formula & symmetry & case & functional & remark & result \\
\hline
SO2 adsorbed on bare Cu(111) & - & coverage 1.14 per nm², intact & r²SCAN+rVV10 & - & q_ads (Bader, net) -0.81 e; adsorbate-induced work function change 0.16 eV \\
beta-Ga2O3 & - & substitutional Cr impurity at the Ga site, at the Ga site with 6 O neighbors (average distance 2.00 Å), spin moment 2 μB in the +1 charge state and 3 μB in the 0 charge state & HSE06 + one-dimensional multiphonon theory & the host also self-traps holes; such values missed their lab check badly, and real capture can be far faster & direct multiphonon hole capture cross-section at room temperature, charge state 0 5e-16 cm²; direct multiphonon hole capture cross-section at 150 K, charge state 0 6.7e-16 cm²; direct multiphonon hole capture cross-section at 450 K, charge state 0 4.3e-16 cm²; Cp (300 K, direct multiphonon capture, defect charge q = 0 before capture) 3e-09 cm³/s; activation energy of the hole capture cross section near 300 K for charge state 0 -0.01 eV \\
cyclo[CH(SiH3)CHCHCHCH] adsorbate on the Si-terminated (10-12) surface of TaSi2 & - & - & detailed balance with unit sticking on optB88-vdW//rev-vdW-DF2 & the same calculation in rev-vdW-DF2 missed its lab check on binding energies; an adsorbed state has a lower form, perhaps behind a barrier; some starts fell apart, so it may be short-lived & log10 k_des(200 °C) in s⁻¹ 7.3; log10 k_des(300 °C) in s⁻¹ 9.3; log10 k_des(400 °C) in s⁻¹ 10.6 \\
O_i in amorphous InGaZnO4 with a low mass density of 5.53 g/cm³ & - & at a site where it rests at charge 0 as a peroxide ion, with O bonded to Zn at 2.00 Å, In at 2.12 Å, Zn at 2.35 Å, In at 2.64 Å, and O bonded to In at 2.09 Å, Fermi level at the conduction band minimum, against ½O2 & DFT (r2SCAN) & a learned potential made the glass; not checked against measurements, and a related check on crystals missed; one site in one model & E_f (q = 0) 0.93 eV; E_f (q = -2) -1.73 eV \\
gas-phase dissociative electron attachment e⁻ + TaMeCl3 → TaCl3⁻ + CH3 & - & - & B2GP-PLYP-D3(BJ)//ωB97X-D3(BJ) & not checked against measurements; a ground state's spin is unsure & 0 K thermochemical limit for the reaction 1.60 eV \\
gaseous GaMe(CF3) & - & name: methyl(trifluoromethyl)gallium & binary-encounter-Bethe (BEB) theory on Hartree-Fock orbitals with an ωB97M-V threshold & not checked against measurements & maximum total electron ionization cross section σ_max 9.89 Å²; electron energy at the peak of the ionisation cross section 97 eV \\
polar orthorhombic (Pca21) ZrO2 with Ge on 3.12% of the cation sites and Ti on 3.12% of the cation sites & - & stress-free, one quasi-random Zr30GeTiO64 cell & hybrid DFT (HSE06) & not checked against measurements & Hill bulk modulus, BH 180 GPa; polycrystalline shear modulus in the Hill approximation 93 GPa \\
Si(111) with every atop Si site capped by one H atom & - & ordered monolayer of the alkene C6H12 (Si-H* + R-CH=CH2 → Si-CH2CH2R*, R = butyl), packing density 3.13 molecules/nm², 2 per supercell & rev-vdW-DF2 & - & tail gauche bond count 0 per cell; average number of bonds formed with the substrate 1 per molecule; average C(molecule)–Si(surface) bond distance 1.92 Å \\
gaseous SiClI3 & - & name: chlorotriiodosilane & r²SCAN-D4//ωB97X-D3(BJ) & not checked against measurements & adiabatic ionisation potential (AIP) for forming the rearranged cation 9.09 eV; EA_vert 0.76 eV; EA (adiabatic) 1.84 eV; vertical detachment energy (VDE) of the anion 2.77 eV \\
amorphous Si3N4 with surface densities of 4.3 NH2 and 4.3 NH per nm² & - & tricarbonyl(1,3-cyclohexadiene)ruthenium adsorbed on a full inhibitor layer of acetylacetone (enol) (bound by Hacac + NH2* → C5H7O2* + NH3; 3.4 per nm²), surface cell area 1.16 nm² & transition-state theory on HSE06-D3(BJ)//r²SCAN+rVV10 & not checked against measurements; one patch of a glass that a learned potential made; the slab has a lower form; with estimated vibrations & log10 of the rate coefficient for molecular desorption in s⁻¹ at 150 °C 12.0 \\
third transition state in the aqueous cleavage of the Si-Si bond of SiH2(OH)-Si(SiH3)2GeH3 (a cluster model of SiGe) by OH⁻ & - & 3 further explicit waters, etchant at 1 mol/L, associative path; at this point: H transfer & B3LYP-D4/C-PCM & - & interatomic distance r(Si-Si) for the bond to the departing group 4.070 Å; unsigned wavenumber of the imaginary mode 1595 cm^-1 \\
polar orthorhombic (Pca21) Hf0.5Zr0.5O2 with Y on 6.25% of the cation sites and compensating vacancies on 1.56% of the O sites & - & (001)-oriented film at +2% biaxial strain, single Hf15Zr15Y2O63 special quasirandom structure, lowest unconstrained polarization-switching path found for 32 formula units & HSE06 on r²SCAN+rVV10 geometries & not checked against measurements; the path passes a structure below both polar states; may be too low; its saddle is one of uniform reversal & polarization switching barrier 5.5 meV per formula unit \\
wet-etch step in which aqueous HF2⁻ breaks the Si-H bond of SiGe (modeled as the cluster SiH(GeH3)F-H) & - & explicit solvation by 3 further H2O, 1 mol dm⁻³ etchant, by an associative mechanism & r²SCAN-D4/SMD//B3LYP-D4 & this method missed its lab check & ΔGRC relative to isolated reactants (T = 25 °C) 29.0 kJ mol⁻¹; ΔG(INT) vs. separated reactants (adduct, 25 °C) 8.6 kJ mol⁻¹; ΔG(TS2, Si–H cleavage + H transfer) vs. separated reactants at 25 °C 42.8 kJ mol⁻¹; Gibbs free energy of the product complex relative to the separated reactants at 25 °C -96.3 kJ mol⁻¹ \\
TiO2(110) (rutile, initially clean) following 1:2 O-to-F exchange of 0.9 O/nm² & - & 1.15 nm² supercell & HSE06//r²SCAN+rVV10 & a rebuilt layer, which a real surface needn't reach; sensitive to the slab's thickness & ΔE_vac vs. the unmodified surface (referenced to the potential deep in the slab) 0.32 eV \\
vapor-phase oxidative addition (OA) step PtCl2(CO)2 + H2 → PtH2Cl2(CO)2 & - & - & transition-state theory with Eckart tunneling on CCSD(T)//ωB97X-D3(BJ) & the same calculation in ωB97M-V missed its lab check on rates; may be far slower at low pressure; its basis overbinds saddles with such heavy atoms, so the barrier is probably too low & log10(k∞/cm³ molecule⁻¹ s⁻¹) at 100 °C -30.0; log10(k∞/cm³ molecule⁻¹ s⁻¹) at 200 °C -26.1; log10(k∞/cm³ molecule⁻¹ s⁻¹) at 300 °C -23.5; log10(k∞/cm³ molecule⁻¹ s⁻¹) at 400 °C -21.7 \\
gas-phase reaction Zr(tBu)(NMe2)3 → Zr(NMe2)3 + tBu & - & - & CCSD(T)//PBE0-D3(BJ) & not checked against measurements & bond dissociation enthalpy at 298 K 265.3 kJ mol⁻¹ \\
gaseous Co(CO)(NO)(NCMe) & - & name: (acetonitrile)(carbonyl)(nitrosyl)cobalt & ωB97M-V//ωB97X-D3(BJ) & not checked against measurements; spin-contaminated; the ion is at best metastable & EA (adiabatic) 0.25 eV; vertical detachment energy (VDE) of the anion 0.48 eV \\
free-standing (011) slab of polar orthorhombic (Pca21) HfO2 with 8 cation layers & - & polar direction [001], 1×2 periodicity, adsorbed F⁻ (positive face) and F substituting for lattice O (negative face), each at 3 per 74 Å² cell & r²SCAN on r²SCAN+rVV10 geometries & not checked against measurements; includes the effect of the field from its faces' net charge; it may have no barrier to the lower form; only metastable & surface excess energy per unit area, averaged over the top and bottom surfaces and referenced to the crystal and free HF and H2O at 0 K 0.789 J/m²; energy above the monoclinic bulk (space group P21/c), with HF and H2O referenced to the free molecules at 0 K 290.4 meV per cation \\
the Σ9 (114)[1-10] symmetric tilt grain boundary in rock-salt TaC & - & - & LAK + Landauer transport & the same calculation in r2SCAN missed its lab check on pure metals' clean boundaries & AR 1.69 fΩ m²; electron reflection coefficient R (mean) 63.7 %; Landauer conductance per unit area 0.3776 ×10¹⁵ S/m² \\
Al3Nb & I4/mmm & off-center F on the Al site, Al on 4d in the ideal crystal, tetragonal D0_22 polymorph & DFT (r2SCAN) & not checked against measurements & defect formation energy relative to the lowest-energy F site at the Al-rich limit where a native defect becomes spontaneous 3.89 eV; defect formation energy relative to the lowest-energy F site at the Nb-rich limit where a native defect becomes spontaneous 0.33 eV; formation energy relative to the most stable F site, at the midpoint of the chemical potential range 1.71 eV \\
Be-doped InP (F-43m, 7.3×10²⁰ cm⁻³, 3.7% of In sites substituted) & - & periodic doping, neutral charge state, lattice vectors held at pristine r2SCAN+rVV10 values, SOC off & TASK on r²SCAN geometries & not checked against measurements & Fermi level position below the valence band maximum of the undoped host at the same hole concentration with a jellium background 0.204 eV \\
single manganese atom on the (0001) face of ruthenium & - & - & transition-state theory on r²SCAN+rVV10 & this method missed its lab check on barriers; only a scale, as the barrier is under 3 kT & Γ_hop per path in the easiest direction at 400 °C 1.6e+11 s⁻¹ \\
an antiparallel bilayer of BN in Ab Ba stacking & - & sites lettered from the bottom, anions in capitals & optB86b-vdW & not checked against measurements & ω_shear (rigid layers) 34.2 cm^-1; out-of-plane rigid-layer mode frequency 87.4 cm^-1 \\
e + AlH2(AsH3) → H + AlH(AsH3)+ + 2e (dissociative ionization, gas phase) & - & - & CCSD(T)//ωB97X-D3(BJ) & not checked against measurements & 0 K thermochemical limit for the reaction 9.37 eV \\
pristine monoclinic ZrO2(-111) & - & ligand transfer O* + NbCl5 → O-NbCl4* + Cl*, which hands Cl to a top Zr atom (originally bonded to 6 O), 1.33 nm² supercell & RPBE//r²SCAN+rVV10 & not checked against measurements; a higher saddle may lie on the way & activation barrier relative to the adsorbed state 0.26 eV; transition state energy with respect to the separated reactants -0.83 eV; activation energy of the reverse reaction 0.29 eV \\
gaseous CH2CHCHCCCH2 & - & - & PBE0-D3(BJ) & - & electric dipole moment 0.26 D; HOMO level -6.46 eV; theoretical HOMO-LUMO gap 4.47 eV; ZPE 248.1 kJ mol⁻¹; S⦵ at 298 K 329 J/(mol K) \\
aqueous cleavage of the Ti-N bond of Ti(NH2)3-NHTi(NH2)3 (a cluster model of a nitrogen-rich nitride of Ti) by F⁻ & - & 1 M etchant, 3 more waters treated explicitly, bond from the metal to the incoming group forms first & B3LYP-D4/C-PCM & this method missed its lab check; rough, as its top isn't a saddle; the metal has fewer neighbors than in many solids, so may react far more easily than its film; the metal may hold too few waters; ωB97M-V's barriers on metals are below measured ones; forms with a further bridge, which can be much lower, were left out & Gibbs free energy increase at 25 °C between the two points that define the ωB97M-V barrier 30.9 kJ mol⁻¹ \\
single-atom vacancy on body-centred cubic W(310) & - & ideal bulk-truncated surface & r²SCAN + transition-state theory with r²SCAN vibrations & this method missed its lab check on pure metals' adatoms & log10 of the defect diffusivity along [001] in cm²/s at 300 °C -20.4; log10 surface mass diffusivity δD [cm³/s], [001] direction, 100 °C -42.2; log10 surface mass diffusivity δD [cm³/s], [001] direction, 300 °C -31.0; log10 surface mass diffusivity δD [cm³/s], [001] direction, 400 °C -27.9 \\
4H-SiC & - & O interstitial paired with the C self-interstitial, 4H polytype, charge 0, C1 symmetry, local vibrational mode: the highest of 6 & RPBE at r²SCAN's lattice & - & harmonic vibrational frequency 1235 cm^-1 \\
rearranged form of amorphous SiO2 with F, after adsorbing 2.8 HF per nm² & - & removal of one surface atom as H2O(g), 1.45 nm² cell & RPBE//r²SCAN+rVV10 & not checked against measurements; a rebuilt layer, which a real surface needn't reach; an upper bound; one patch of a glass that a learned potential made & lowest-energy removal cost among the sites examined, any ligands taken off the surface 0.19 eV \\
surface reaction CH2NH2_ads → CH2NH_ads + H_ads on single-crystal Mo(321) & - & - & optB88-vdW//rev-vdW-DF2 & the same calculation in rev-vdW-DF2 missed its lab check & activation energy from the adsorbed reactant 1.06 eV \\
amorphous Al2O3 with 7.2 OH per nm² & - & reaction [C6H5N]H* + Mo(NtBu)2(NMe2)2 → [C6H5N]Mo(NtBu)2(NMe2)* + HNMe2 (Mo(NtBu)2(NMe2)2 = bis(tert-butylimido)bis(dimethylamido)molybdenum) at a full inhibitor layer of aniline (bound by aniline + OH* → C6H6N* + H2O; 4.5 per nm²), less one molecule per cell,, 1.11 nm² cell, gas at 10 Pa & transition-state theory on r²SCAN+rVV10 & not checked against measurements; crowded by its periodic images; one patch of a glass that a learned potential made; the slab has a lower form; with estimated vibrations & log10(net TOF / s⁻¹) at 150 °C, without competing reactions -28.0; log10(net TOF / s⁻¹) at 250 °C, without competing reactions -23.7; log10(net TOF / s⁻¹) at 350 °C, without competing reactions -20.8 \\